DFT results

compound & space group & system & functional & remark & result \\
\hline
restructured amorphous Ta$_2$O$_5$ surface bearing OH groups following uptake of 4.7 HF per nm² & - & reaction HF(g) → HF(surface, split or whole), 1.27 nm² cell & rev-vdW-DF2//r2SCAN+rVV10 & not checked against measurements; a rebuilt layer, which a real surface needn't reach; one patch of a glass that a learned potential made & mean energy change of the reaction on going from zero to this coverage -1.16 eV; average reaction energy from 3.1 per nm² to this coverage -0.84 eV \\
Si3Ge (P-4m2) with P on 1.56% of the Ge sites (1.9×10²⁰ cm⁻³) & - & ordered alloy, periodic array of neutral dopants, at the undoped r2SCAN lattice & DFT-r2SCAN & the same calculation in HSE06 missed its lab check & relative shift in the optical (conductivity) effective mass caused by the spin–orbit interaction (undoped host, rigid-band model, matched electron concentration) 0.0 % \\
the reaction CH3CH(CH3)NHCCH* → CH3CH(CH3)NCCH* + H* on Co/Si-terminated CoSi(100) & - & - & rev-vdW-DF2 & this method missed its lab check & activation barrier relative to the adsorbed reactant 0.85 eV; saddle-point energy with respect to the gaseous reactant -2.03 eV \\
process SnH$_2$Cl(g) + e⁻ → SnHCl(g) + H⁺(g) + 2e⁻ & - & - & CCSD(T)//ωB97X-D3(BJ) & not checked against measurements & E$_{th}$ (thermochemical, 0 K) 15.15 eV \\
porous organosilicate glass (SiCOH) with two methyl groups to three Si (modelled as Si27C18O45H54) & - & reaction Si-O + H2 → Si-H + H-O of one molecule with one Si-O bond, at one 1.64 Å bond picked for a low transition state and for a low product, with the attacked Si bonded to 3 O and 1 C, and the leaving O to 2 Si at an angle of 128° to the bond & PBE0-D3(BJ) on r2SCAN+rVV10 geometries & the glass is a bond-switching model & computed supercell bandgap at the Γ point prior to insertion of the molecule 7.82 eV; computed band gap E$_g$ of the simulation cell (Γ point, pre-reactive complex) 7.84 eV; computed gamma-point energy gap of the simulation cell at the TS geometry 6.62 eV; computed zone-centre energy gap of the cell at the product geometry 7.47 eV \\
CHC* + O* → C2* + OH* on Co(0001) & - & - & harmonic transition-state theory on rev-vdW-DF2 & this method missed its lab check on barriers & log10 of the forward reaction rate per site in s⁻¹ at unit coverages and 200 °C -2.0; log10 of the forward reaction rate per site in s⁻¹ at unit coverages and 300 °C 0.7; log10 of the forward reaction rate per site in s⁻¹ at unit coverages and 400 °C 2.6; log10 of the site-normalized backward rate constant in s⁻¹ at unit coverages, 300 °C 7.3 \\
amorphous In-Ga-Zn-O (In:Ga:Zn = 1:1:2) & - & O atom (neighbours Zn at 1.95 Å (which has 4 O), Zn at 2.00 Å (4 O), Zn at 2.04 Å (4 O), Zn at 2.07 Å (4 O)), defect-free, quenched sample 6 & DFT-r2SCAN & not checked against measurements; a learned potential made the glass & initial-state O 1s core-level shift (CLS) from the mean O binding energy in the defect-free film 0.25 eV \\
amorphous SiO$_2$ with 4.1 OH groups/nm² & - & reacted tBuNH2 (turned into C4H12N (with H from the slab, with no bond to the surface)), coverage 0.69 per nm² & r2SCAN on r2SCAN+rVV10 geometries & one small patch, and a learned potential made the glass; the surface is metastable, as it has a lower form; other products may be lower & vacuum level (VL) shift due to the adsorbate, referenced to the adsorbate-free surface -0.58 eV \\
3C-GaP & - & gallium-site arsenic (As$_\text{Ga}$), neutral, 1e20 defects/cm³ & HSE06 (partly with r2SCAN force constants) + T-matrix and Boltzmann transport & the same calculation in r2SCAN missed its lab check; from a small supercell, whose images affect the defect strongly; the force constants are rough & phonon thermal conductivity at 200 K 37.9 W/mK; phonon thermal conductivity at 400 K 22.3 W/mK; phonon thermal conductivity at 600 K 16.2 W/mK \\
monoclinic HfO$_2$ & - & titanium-vacancy pair (Ti$_\text{Hf}$–V$_\text{O}$), charge -2, spin 1, on the O site with 4 Hf at a mean 2.20 Å, about C1 symmetry, nucleus: Ti with 6 O at 2.13 to 2.29 Å, part of the defect and with the most spin & DFT-HSE06 & not checked against measurements; the sign means little, as η is near 1 & nuclear quadrupole coupling constant C$_Q$ of ⁴⁷Ti 20.0 MHz; EFG asymmetry parameter η 0.94 \\
a free-standing (110) film of 5 cation layers cut from polar orthorhombic (Pca21) ZrO2 & - & polar axis c, bare & r2SCAN+rVV10 & not checked against measurements; the k-mesh can miss a band edge & electron affinity (EA) from the bulk conduction band minimum, higher-vacuum-level face 1.85 eV; electron affinity (EA) based on the bulk conduction band edge, on the side where the vacuum level is lower 1.72 eV \\
O-O bond scission in adsorbed O$_2$ to give 2 O* on Rh(111) precovered by 4.0 Cl nm⁻² & - & 1.01 nm² cell & RPBE//rev-vdW-DF2 & any barrier to entering the layer is left out & saddle-point energy with respect to the gaseous reactant -0.47 eV \\
a-In-Zn-O (cation ratio In:Zn = 1:3) & - & O atom (bonded to 4 Zn; 3.19 Å from the defect) at interstitial H (charge -1; as a hydroxyl; nearest metals Zn at 2.2 Å, In at 2.4 Å, Zn at 2.5 Å, In at 2.6 Å and Zn at 2.6 Å) & DFT-r2SCAN & not checked against measurements; a learned potential made the glass; it may ionize in a larger cell; metals trap two of the electrons, and in HSE06 such forms are almost never as stable as charge +1; includes a lasting rearrangement of the glass; without the cell's charged background, about 0.2 eV higher per unit of positive charge; with the core hole its sign may differ & initial-state O 1s core-level shift (CLS) from the mean O binding energy in the defect-free film 0.34 eV; initial-state ΔBE(O 1s) vs. the same atom without the defect 0.02 eV \\
intermediate in the aqueous cleavage of the Zr-N bond of Zr(OH)3-NHZr(OH)3 (a cluster model of the oxidised surface of a nitride of Zr) by HCl & - & 3 further explicit waters, etchant at 1 mol/L, its parts already together, a path on which the metal first binds the new group; at this point: with the bond whole and a new group other than water on the metal & ωB97M-V/SMD//B3LYP-D4 & - & Wiberg index of the scissile Zr–N bond to the leaving group 0.48; IAO-derived charge of the zirconium center 1.62 e; net atomic charge of the leaving N from IAO population analysis -0.98 e; Wiberg bond index of the newly formed Zr–Cl bond 0.60 \\
dissociative attachment of a free electron to TiOI (gas phase, products TiI⁻ and O) & - & - & ωB97M-V//ωB97X-D3(BJ) & not checked against measurements & E$_{th}$ (thermochemical, 0 K) 5.64 eV \\
a-InGaZnO$_4$ (cooling rate 3 K/ps) & - & Ga atom (neighbours O at 1.90, 1.93, 1.94, 1.98 and 1.98 Å; H at 2.11 Å; nearest metal Ga at 2.98 Å; 2.11 Å from the defect) at interstitial H (charge 0; as H on metal; nearest metals Zn at 1.7 Å, Ga at 2.1 Å, Ga at 2.6 Å, In at 2.9 Å and In at 3.3 Å) & HSE06 on r2SCAN geometries & a learned potential made the glass; the structure isn't a minimum in HSE06; this method's Ga and In couplings were 30 to 70% too small in two measured radicals; the isotropic part lacks core polarization; this form is never the stable one in HSE06 & ⁶⁹Ga Fermi-contact hyperfine constant -80.1 MHz; smallest-magnitude principal component of the ⁶⁹Ga HFC tensor -68.7 MHz; principal value of A(⁶⁹Ga) with the second-largest magnitude -85.5 MHz; ⁶⁹Ga hyperfine tensor eigenvalue of greatest magnitude -86.1 MHz \\
gaseous Fe(CO)(NO) & - & name: carbonyl(nitrosyl)iron & PBE0-D3(BJ)//ωB97X-D3(BJ) & not checked against measurements; an electronic state is unsure & anion VDE 1.72 eV \\
the transition state of the gas-phase reaction WF6 + Si(OH)(CH3)(OSiH3)2 → W(OSi(CH3)(OSiH3)2)F5 + HF & - & singlet path; second reactant: a molecular model of a silanol beside a methyl; surface modeled: a low-k organosilicate & ωB97X-D3(BJ) & - & bond-breaking W···F distance 2.23 Å; Mayer bond order for the W-F bond being cleaved 0.46; bond-breaking H···O distance 1.28 Å; Mayer bond order for the H-O bond being cleaved 0.33; incipient W–O bond distance 2.00 Å; Mayer bond order of the developing tungsten–oxygen bond 0.83 \\
2H-MoSe$_2$ & P6$_3$/mmc & molybdenum-site tin (Sn$_\text{Mo}$) & r2SCAN+rVV10 with HSE06 band edges & such peaks were too low in GaN & luminescence band maximum for radiative capture of an electron by the defect with charge 0 0.80 eV \\
amorphous In-Ga-Zn oxide (In:Ga:Zn = 2:1:2) & - & In atom (bonded to 5 O at 2.12 to 2.25 Å), defect-free, quenched sample 2 & HSE06 on r2SCAN geometries & such values missed their lab check, which had only other elements; a learned potential made the glass & ¹¹⁵In quadrupolar coupling constant C_Q -191 MHz \\
Cl-covered Si(001)-2×1 & - & reaction SiH4(g) + Cl* → H* + SiH3Cl(g) (exchange with a surface group; the two bonds swap partners) at a surface Si atom, 2.36 nm² cell & r2SCAN+rVV10 & not checked against measurements; includes a rearrangement after desorption & energetic span of the reaction path, desorption included (largest rise from any state to a later one) 1.57 eV \\
C & Fd-3m & interstitial B, charge +1, no free-carrier scattering, 1e20 defects/cm³ & r2SCAN + T-matrix and Boltzmann transport & this method missed its lab check on dopants that give free carriers & reduction in lattice thermal conductivity at room temperature 76 %; increase in thermal resistivity at room temperature 1.3 m K/kW \\
MoO$_2$Cl$_2$(ads) on Si-precovered Mo(110) with an Si areal density of 16.9 × 10^14 cm⁻² & - & 1.12 nm² cell & rev-vdW-DF2 & the surface itself rearranges; the layer rearranges into a higher form than its reference, and a lower one may exist; a ligand has nearly left the adsorbed molecule & sum of net atomic Bader charges over the adsorbate -1.69 e; adsorption-induced work function shift Δφ 0.58 eV; highest-frequency harmonic mode of the adsorbate 964 cm-1 \\
superlattice built from repeated rutile TiO$_2$/SiO$_2$ (001) bilayers & - & 1 and 3 cation planes in turn, stress-free, space group Cmmm, the ideal rutile cell's axes a ≤ b, single domain at 0 K and fixed strain & r2SCAN+rVV10 with PBEsol's Born charges and ε∞ & this method missed its lab check; undoped rutile TiO2 comes out much too soft & out-of-plane dielectric constant between fields of ±1 MV/cm 16.1; induced polarization P$_{ind}$ (1 MV/cm, E ⊥ layers) 1.33 μC cm⁻²; stored energy density at an out-of-plane field of 1 MV/cm 0.67 J/cm³ \\